DFT results

LaYIn2Se4 (P2/m)
functional: r2SCAN+rVV10
46 component of the elastic stiffness tensor in Voigt notation: 10.1 GPa

FePd2F8 (C2/m)
functional: r2SCAN+U
plasma frequency: 1.87 eV
square root of the mean-square Fermi velocity: 3.98 ×10⁵ m/s
λ × ρ_0: 56.3 ×10⁻¹⁶ Ω m²
lowest free-carrier plasma energy: 0.12 eV
plasma frequency along the direction where it is highest: 3.23 eV
product of bulk resistivity and mean free path (ρ_0λ) along the optimal axis: 18.8 ×10⁻¹⁶ Ω m²